{"compound": "SiH(CH3)3(a) → SiH(CH3)2(a) + CH3(a) on the copper (111) surface", "method": "r2SCAN+rVV10//rev-vdW-DF2", "remark": "the same calculation in rev-vdW-DF2 missed its lab check; a lower path, on which other bonds change too, may exist; only an estimate, as no saddle converged", "activation barrier from the adsorbed reactant [eV]": 0.94, "energy of the transition state relative to the gas-phase reactant [eV]": 0.25}